First-principles data

BaPd₄BiP₂ (barium palladium bismuth phosphide) (space group P4/mmm) by r²SCAN -> CIE 1976 lightness 77, a* (CIELAB colour) 8, b* (CIELAB color) 12, C*ab 14
Mg3NiO4 (space group Cmmm) by r2SCAN+U -> average QTAIM charge of Mg 1.75 e, average QTAIM charge of Ni 1.26 e, average QTAIM charge of O -1.62 e
LiY(CN2)2 (space group Pbcn) by r²SCAN -> electron effective mass 1.60 mₑ
CuAsP (space group P2₁/c) by r²SCAN -> shear modulus 50.5 GPa, E-modulus 127 GPa, ν 0.26, crystal density 5.27 g/cc, B 86.3 GPa, universal anisotropy index (5G_V/GR + KV/KR − 6) 0.45
AgZnNiF₆ (silver zinc nickel fluoride) (space group C2/c) by r2SCAN+U -> elastic tensor component C11 141 GPa, elastic tensor component C12 76.0 GPa, elastic tensor component C13 66.6 GPa, elastic tensor component C22 115 GPa, elastic tensor component C23 60.3 GPa, elastic tensor component C33 81.7 GPa
K₃NbSe₄ (potassium niobium selenide) (space group Pnma) by r2SCAN+rVV10 -> effective mass of holes in the b direction 1.5 mₑ, effective mass of holes in the a direction 1.8 mₑ, hole effective mass along [001] 3.6 mₑ
NaRhUSe3 (space group Cmcm) by r²SCAN -> average QTAIM charge of Na 0.88 e, average QTAIM charge of Rh -0.16 e, average QTAIM charge of U 1.83 e, average QTAIM charge of Se -0.85 e
Ti2NbIn (space group Cmcm) by r²SCAN -> reflectance dip wavelength 460 nm, reflectance at the dip 50 %